Simulation summary

Formula & Space group & Case & Method & Result & experiment \\
\hline
monoclinic Li2MgI4 & C2/m & - & HSE & calculated lowest direct bandgap 4.253 eV & - \\
orthorhombic Ga5P4Sb & Imm2 & - & rev-vdW-DF2 & calculated lowest direct bandgap 0.585 eV & - \\
monoclinic Sn3Zn2SeSTe3 & Cm & - & HSE & calculated lowest direct bandgap 1.136 eV & - \\
tetragonal KNa2VO4 & I-42m & pressurized to 2.5 GPa & HSE & calculated lowest direct bandgap 5.696 eV & - \\
CsRbTe2 & Pmc21 & +2% biaxial strain in the (001) plane, other dimensions held & HSE & calculated lowest direct bandgap 1.892 eV & - \\
cubic beryllium telluride (BeTe) & F-43m & uniaxial ε_[110] = -2.25%, ε⊥ = 0 & CAM-B3LYP & calculated lowest direct bandgap 7.048 eV; strain energy 5.699 meV/atom; uniaxial stress (tension positive) -3.244 GPa & unstrained BeTe (zinc blende, F-43m): smallest direct gap = 4.1 eV (300 K, optical reflection) \\
monoclinic AgAl2O3Br & Cm & - & HSE12 & calculated lowest direct bandgap 2.337 eV & - \\
monoclinic Al4PAs3 & Pm & - & HSE & calculated lowest direct bandgap 2.414 eV & - \\